Computed values

When α-Ga2O3 (R-3c) containing 1.3×10²¹ cm⁻³ substitutional W on Ga sites (3.12% site fraction) (periodic neutral dopants, r2SCAN lattice of the undoped material, dopant site symmetry 3, SOC not included) is calculated with HSE06 on r²SCAN geometries (remark: not checked against measurements; one dopant per cell can't show mixed charge states), the number of free carriers per dopant in the host's bands is 0.00.
We ran LAK on r²SCAN geometries on α-Ga2O3 (R-3c) containing 1.3×10²¹ cm⁻³ substitutional Al on Ga sites (3.12% site fraction) (neutral dopants arranged periodically, fixed undoped r2SCAN cell, without spin-orbit interaction) (remark: not checked against measurements) and found that its number of free carriers per dopant in the host's bands is 0.00.
We ran HSE06 on r²SCAN geometries on ZnO (P63mc) at a doping level of 1.2×10²¹ cm⁻³ (2.78% substitution of Zn by Mn) (neutral dopants arranged periodically, fixed undoped r2SCAN cell, without spin-orbit interaction) (remark: not checked against measurements; one dopant per cell can't show mixed charge states) and found that its number of free carriers per dopant in the host's bands is 0.00.
When AlN (P63mc) with S on 2.78% of the N sites (1.3×10²¹ cm⁻³) (periodic array of neutral dopants, at the undoped r2SCAN lattice, site symmetry m, no spin-orbit coupling) is calculated with LAK on r²SCAN geometries (remark: not checked against measurements; one dopant per cell can't show mixed charge states), the number of free carriers per dopant in the host's bands is 0.00.